DFT results

formula, symmetry, theory, result
trigonal Ba₅O₉Pt₂, "P321, trigonal", r²SCAN, average Ba vibrational frequency ωav 102 cm-1; average Pt vibrational frequency ωav 188 cm-1; average O vibrational frequency ωav 377 cm-1
Sr3Zn2P4, C2/m, r²SCAN, average Sr vibrational frequency ωav 116 cm-1; average Zn vibrational frequency ωav 135 cm-1; average P vibrational frequency ωav 232 cm-1
triclinic B₆O₁₆Si₂Sr₃, "P1̄, triclinic", r²SCAN, average Sr vibrational frequency ωav 130 cm-1; average Si vibrational frequency ωav 605 cm-1; average B vibrational frequency ωav 863 cm-1; average O vibrational frequency ωav 552 cm-1
chalcopyrite MgP₂Sn, -, r²SCAN, average Mg vibrational frequency ωav 246 cm-1; average Sn vibrational frequency ωav 135 cm-1; average P vibrational frequency ωav 274 cm-1
V2O3(OH)2, C2/m, r2SCAN+U+rVV10, average V vibrational frequency ωav 303 cm-1; average O vibrational frequency ωav 454 cm-1; average H vibrational frequency ωav 1535 cm-1
tetragonal AlCrO₆Sb, "P4₂nm, tetragonal", r2SCAN+U, average Al vibrational frequency ωav 392 cm-1; average Cr vibrational frequency ωav 344 cm-1; average Sb vibrational frequency ωav 235 cm-1; average O vibrational frequency ωav 496 cm-1
triclinic Ba₂Cu₂F₁₂Ni, "P1̄, triclinic", r2SCAN+U, average Ba vibrational frequency ωav 91 cm-1; average Cu vibrational frequency ωav 281 cm-1; average Ni vibrational frequency ωav 252 cm-1; average F vibrational frequency ωav 289 cm-1
monoclinic CuGeP₃Si, "Cm, monoclinic", r²SCAN, DOS-weighted average phonon frequency ωav 275 cm-1; Debye characteristic temperature from the first moment of the phonon spectrum 527 K; widest phononic band gap 41 cm-1; energy of zero-point lattice vibrations 51.1 meV per atom; constant-volume specific heat capacity at 298 K 0.493 kJ/(kg K)
tetragonal B₂O₄Pd, "I4̄2d, tetragonal", r²SCAN, average Pd vibrational frequency ωav 209 cm-1; average B vibrational frequency ωav 846 cm-1; average O vibrational frequency ωav 618 cm-1
monoclinic K₂Co(HPO₃)₂·2H₂O, "C2/m, monoclinic", r2SCAN+U, average K vibrational frequency ωav 125 cm-1; average Co vibrational frequency ωav 201 cm-1; average H vibrational frequency ωav 1607 cm-1; average P vibrational frequency ωav 580 cm-1; average O vibrational frequency ωav 444 cm-1
B1 cadmium sulfide, -, r²SCAN, average Cd vibrational frequency ωav 93 cm-1; average S vibrational frequency ωav 191 cm-1
β-potassium ditelluride, -, r2SCAN+rVV10, average K vibrational frequency ωav 106 cm-1; average Te vibrational frequency ωav 75 cm-1
MnTeSe4, C2/m, r2SCAN+rVV10, average Mn vibrational frequency ωav 198 cm-1; average Te vibrational frequency ωav 116 cm-1; average Se vibrational frequency ωav 125 cm-1
triclinic In₂S₂Se₂Zn, "P1, triclinic", r2SCAN+rVV10, average Zn vibrational frequency ωav 144 cm-1; average In vibrational frequency ωav 126 cm-1; average Se vibrational frequency ωav 151 cm-1; average S vibrational frequency ωav 250 cm-1
tetragonal sodium tetrathiostannate, "P4̄2₁c, tetragonal", r²SCAN, average Na vibrational frequency ωav 152 cm-1; average Sn vibrational frequency ωav 148 cm-1; average S vibrational frequency ωav 210 cm-1
orthorhombic AlPtSc, "Pnma, orthorhombic", r²SCAN, average Sc vibrational frequency ωav 191 cm-1; average Pt vibrational frequency ωav 100 cm-1; average Al vibrational frequency ωav 281 cm-1
orthorhombic Ag₂FeGeSe₄, "Pmn2₁, orthorhombic", r²SCAN, average Ag vibrational frequency ωav 74 cm-1; average Fe vibrational frequency ωav 170 cm-1; average Ge vibrational frequency ωav 189 cm-1; average Se vibrational frequency ωav 145 cm-1
RuBe2, P63/mmc, r²SCAN, average Ru vibrational frequency ωav 172 cm-1; average Be vibrational frequency ωav 516 cm-1
Ba2Si, Pnma, r²SCAN, average Ba vibrational frequency ωav 68 cm-1; average Si vibrational frequency ωav 170 cm-1
orthorhombic Rh₃Si₂Y, "Imma, orthorhombic", r²SCAN, average Y vibrational frequency ωav 123 cm-1; average Rh vibrational frequency ωav 170 cm-1; average Si vibrational frequency ωav 336 cm-1
cubic AlCGd₃, "Pm3̄m, cubic", r²SCAN, DOS-weighted average phonon frequency ωav 170 cm-1; Debye characteristic temperature from the first moment of the phonon spectrum 325 K; widest phononic band gap 37 cm-1; energy of zero-point lattice vibrations 31.5 meV per atom; constant-volume specific heat capacity at 298 K 0.226 kJ/(kg K)
orthorhombic O₆P₂Pd, "Pmna, orthorhombic", r²SCAN, average Pd vibrational frequency ωav 189 cm-1; average P vibrational frequency ωav 632 cm-1; average O vibrational frequency ωav 554 cm-1
Rb2Hg2PdBr8, C2/m, r2SCAN+rVV10, average Rb vibrational frequency ωav 68 cm-1; average Hg vibrational frequency ωav 64 cm-1; average Pd vibrational frequency ωav 150 cm-1; average Br vibrational frequency ωav 102 cm-1
cubic C₃Y₄, "I4̄3d, cubic", r²SCAN, average Y vibrational frequency ωav 165 cm-1; average C vibrational frequency ωav 394 cm-1